An O atom (bonded to 3 In and 1 Zn; 3.18 Å from the defect) at an O vacancy holding one H (charge +1; as H on metal; the missing O was bonded to 1 In, 1 Ga and 2 Zn; nearest metals Ga at 1.9 Å, Zn at 2.0 Å, In at 2.1 Å, Zn at 2.6 Å and Ga at 3.5 Å) in amorphous InGaZnO4 (cooled at 270 K/ps) was studied in r2SCAN (remark: such values missed their lab check; a learned potential made the glass), where its NQCC C_Q for ¹⁷O equals 2.58 MHz and its electric-field-gradient (EFG) asymmetry η equals 0.36.